DFT results

At the r2SCAN meta-GGA level, NpIrPtGaSi in Cmme shows an enthalpy of formation of -0.9 eV/atom.

At the r2SCAN meta-GGA level, cubic K3Sb shows a net spin moment of 0.0 μ_B/atom.

At the HSE06 hybrid DFT level, Ruddlesden-Popper Sr2ZrO4 in I4/mmm shows a calculated energy band gap of 4.7 eV.

According to r2SCAN+U, Fe3MoO6 in R3, rhombohedral has a net spin moment of 0.2 μ_B/atom.

According to r2SCAN meta-GGA, Ba2LaAl2NbO9 in P-3m1, trigonal has a net spin moment of 0.0 μ_B/atom.

At the r2SCAN+rVV10 level, Tl2SnTe2 in P1, triclinic (ISPIN = 1) shows a volume of 33 Å^3/atom.

According to r2SCAN+U, coulsonite (FeV2O4) has a volumetric mass density of 4.83 g cm⁻³ and an energy above the convex hull of competing phases of -36 meV/atom. As measured, FeV2O4 (Fd-3m) has a density of 4.89 g/cm³ (spinel, X-ray density).

At the HSE06 hybrid DFT level, MnF3 in P6/m, hexagonal shows a calculated Eg^dir of 3.73 eV and a volumetric mass density of 2.95 g cm⁻³. As measured, MnF3 (triclinic, distorted rhombohedral, P-1) has a density of 3.66 g/cm³ (powder, X-ray diffraction).

At the DFT (PBE) level, Cs2HfTe3 in C2/c, monoclinic (ISPIN = 1) shows a volumetric mass density of 4.90 g cm⁻³ and an E_coh of 3.55 eV/atom.

At the DFT (PBE) level, DyPd2Sb in P63/mmc, hexagonal shows a volume of 21 Å^3/atom.

According to r2SCAN+rVV10, InSn2I5 in I4/mcm has a ΔE_rxn for decomposition yielding solid iodine of 0.76 eV per I atom and a first-step mass loss due to I release of 51.4 %.

According to r2SCANh, Li3Zn2SbO6 in C2/m, monoclinic has a net spin moment of 0.0 μ_B/atom.